We ran MACE-MPA-0 (machine-learned potential) on a neutral vacancy on the Ba sublattice (V_Ba) in C15 Laves phase BaPd₂ (space group Fd3̄m) (supercell size: 24 atoms, chemical potential limit: Ba-rich) and found that its defect formation energy is 1.5 eV.
When neutral antisite Al on the P sublattice (Al_P) in Al1 Ga3 P4 (space group P4̄3m) (supercell size: 32 atoms, reference: pure elements) is calculated with DFT-PBEsol, the defect formation energy is 3.5 eV.
We ran PET-OMat-S (machine-learned potential) on neutral antisite Sn on the Ge sublattice (Sn_Ge) (next to 4 Ge) in Ge2 Sn1 (space group P3̄m1) (supercell size: 24 atoms, chemical potential limit: Ge-rich) and found that its defect formation energy is -0.2 eV.
When the neutral Hg self-interstitial (Hgᵢ) in hexagonal HgO (space group P3₁21) (supercell size: 24 atoms, chemical potential limit: O-rich) is calculated with MACE-MPA-0 (machine-learned potential) (remark: doubtful: it includes the strain energy of another functional's geometry), the defect formation energy is 4.2 eV.
We ran revTPSS on the neutral H self-interstitial (Hᵢ) in H4 Li2 Pd1 (space group I4/mmm) (supercell size: 28 atoms, reference: pure elements) (remark: doubtful: it includes the strain energy of another functional's geometry) and found that its defect formation energy is 1.4 eV.
We ran DFT-PBE on a neutral vacancy on the Zn sublattice (V_Zn) (site 2 of 3) in Mg2 S5 Zn3 (space group Cm) (supercell size: 30 atoms, reference: pure elements) (remark: doubtful: it includes the strain energy of another functional's geometry) and found that its defect formation energy is 4.3 eV.
When a neutral vacancy on the vanadium sublattice (v_V) in cubic V₃Si (supercell size: 32 atoms, chemical potential limit: Si-rich) is calculated with DFT-PBEsol, the defect formation energy is 1.7 eV.
When a neutral Se vacancy in MgHgSeTe (space group P3m1) (36-atom cell, from the pure elements) is calculated with SCAN (remark: doubtful: it includes the strain energy of another functional's geometry), the defect formation energy is 2.3 eV.
When a neutral vacancy on the Ga sublattice (V_Ga) in Al1 Ga1 Mg3 O6 (space group R3m) (supercell size: 44 atoms, reference: pure elements) is calculated with SevenNet-0+D3(BJ) (machine-learned potential), the defect formation energy is 8.1 eV.
When neutral H in an interstitial position (Hᵢ) in C1 N1 Ti2 (space group R3̄m) (supercell size: 28 atoms, reference: pure elements) is calculated with DFT-PBE, the defect formation energy is 1.4 eV.
When a neutral vacancy on the O sublattice (V_O) in Cd1 Ni1 O2 (space group R3̄m) (supercell size: 32 atoms, reference: pure elements) is calculated with DFT-PBE, the defect formation energy is 2.6 eV.
When a neutral B interstitial in C15 CaIr2 (space group Fd-3m) (24-atom cell, Ca-rich) is calculated with DFT-PBEsol, the defect formation energy is 1.4 eV.